According to RPBE, Sc at the Σ7 (321)[-111] symmetric tilt grain boundary in bcc Mo (1.08 solute atoms per nm²) (remark: the same calculation in r2SCAN missed its lab check) has a segregation energy from its most stable site in bulk Mo (negative if bound) (most stable site) of -0.73 eV.